Simulation summary

formula & space group & theory & bulk modulus [GPa] \\
\hline
N$_{21}$Sc$_8$Ti$_{10}$ & C2/m & r²SCAN & 192 \\
β1-trinickel silicide & - & r²SCAN & 241 \\
Cu2Fe3CrO8 & P2221 & r²SCAN & 188 \\
cobalt monoboride & Pnma & r²SCAN & 326 \\
BiLaO$_4$ & C2/c & r²SCAN & 122 \\
Ir4PtBe16Ge3 & P-43m & r²SCAN & 189 \\
F$_5$FeMn & Pnma & r²SCAN+U & 92 \\
FeO$_3$Tc & P$\bar{1}$ & r²SCAN+U & 159 \\
niccolite (nickel arsenide) & - & r²SCAN & 149 \\
Sc2Ge2NF13 & P-1 & r²SCAN+rVV10 & 36 \\
V3Te & Pm-3n & r²SCAN & 191 \\
Mn$_3$Zn & Pmmn & r²SCAN & 86 \\
molybdenum oxydibromide & C2/m & r²SCAN+U+rVV10 & 38 \\
Co$_3$FeN & Pm$\bar{3}$m & r²SCAN & 236 \\
Ta2Ni3Si & P63/mmc & r²SCAN & 240 \\
C$_3$N$_2$Ti$_8$ & C2/m & r²SCAN & 181 \\